## cubic Laves phase Co<sub>2</sub>Ti
LDA+SOC results
near-Fermi-level density of states (DOS, window half-width ≈ 0.4 eV): 1.425 states/eV per atom

## Hf<sub>5</sub>N<sub>6</sub>Ti in P2/m, No. 10, carbon replacing nitrogen (site 4 of 4), substitution level 1/12
r2SCAN+SOC results
near-Fermi-level density of states (DOS, window half-width ≈ 0.4 eV): 0.319 states/eV per atom

## SbTaTi<sub>2</sub> in P4<sub>2</sub>/mmc, No. 131
HSE03 results
near-Fermi-level density of states (DOS, window half-width ≈ 0.4 eV): 1.097 states/eV per atom

## C<sub>6</sub>Ge<sub>7</sub>Si<sub>3</sub> in Cm, No. 8
DFT-PBEsol results
near-Fermi-level density of states (DOS, window half-width ≈ 0.4 eV): 0.117 states/eV per atom

## NaCl-type indium phosphide, tin replacing phosphorus, substitution level 1/27
DFT-PBEsol results
remark: doubtful
near-Fermi-level density of states (DOS, window half-width ≈ 0.4 eV): 0.403 states/eV per atom

## SrPtSb in P-6m2
AM05 results
remark: doubtful
near-Fermi-level density of states (DOS, window half-width ≈ 0.4 eV): 0.476 states/eV per atom

## Al<sub>3</sub>CoNiRh in P4mm, No. 99, copper replacing rhodium, substitution level 1/4
DFT-PBEsol results
near-Fermi-level density of states (DOS, window half-width ≈ 0.4 eV): 0.464 states/eV per atom
spin polarisation in the vicinity of the Fermi level: 3.08 %
largest local spin magnetic moment μ<sub>spin</sub>: 0.323 μ_B

## Ga<sub>11</sub>Ti<sub>5</sub> in P4mm, No. 99, molybdenum replacing titanium (site 1 of 5), with 10% molybdenum
DFT-PBEsol results
near-Fermi-level density of states (DOS, window half-width ≈ 0.4 eV): 0.444 states/eV per atom

## As<sub>2</sub>GaNi<sub>7</sub> in I4/mmm, No. 139, silicon replacing arsenic, substitution level 1/10
SG4 results
near-Fermi-level density of states (DOS, window half-width ≈ 0.4 eV): 0.593 states/eV per atom

## C<sub>4</sub>Hf<sub>3</sub>Zr in P4/mmm, No. 123, niobium replacing hafnium (site 1 of 2), substitution level 1/12
DFT-PBEsol results
near-Fermi-level density of states (DOS, window half-width ≈ 0.4 eV): 0.160 states/eV per atom

## GeLaPtSi in P2<sub>1</sub>/m, No. 11
DFT-PBEsol results
near-Fermi-level density of states (DOS, window half-width ≈ 0.4 eV): 0.365 states/eV per atom

## Al<sub>2</sub>Co<sub>8</sub>NbTi in P3m1, No. 156, neutral cobalt-on-aluminum antisite defect (next to 3 Al, 12 Co and 1 Ti), 36-atom host supercell
DFT-r2SCAN results
remark: doubtful
near-Fermi-level density of states (DOS, window half-width ≈ 0.4 eV): 0.994 states/eV per atom
spin polarisation in the vicinity of the Fermi level: -42.31 %
cell spin magnetic moment: 34.33 μ_B
largest local spin magnetic moment μ<sub>spin</sub>: 1.857 μ_B

## B2 MoW, tantalum replacing tungsten, substitution level 1/16
DFT-r2SCAN results
near-Fermi-level density of states (DOS, window half-width ≈ 0.4 eV): 0.485 states/eV per atom

## rutile ruthenium dioxide, germanium replacing ruthenium, substitution level 1/8
r2SCAN+D3(BJ)-ATM results
near-Fermi-level density of states (DOS, window half-width ≈ 0.4 eV): 0.576 states/eV per atom

## Au<sub>4</sub>Ca<sub>2</sub>MgSr in R-3m, No. 166
DFT-PBEsol results
near-Fermi-level density of states (DOS, window half-width ≈ 0.4 eV): 0.533 states/eV per atom

## YAuSi in P63/mmc, neutral Y vacancy, 24-atom cell
OFR2 results
near-Fermi-level density of states (DOS, window half-width ≈ 0.4 eV): 0.498 states/eV per atom